Calculated properties

## gaseous BMeF2, name: difluoro(methyl)borane
binary-encounter-Bethe (BEB) theory on G0W0 levels//ωB97X-D3(BJ) results
remark: not checked against measurements
total electron-impact ionization cross section at 200 eV: 5.78 Å²
total electron-impact ionization cross section at 500 eV: 3.67 Å²
total electron-impact ionization cross section at 1000 eV: 2.30 Å²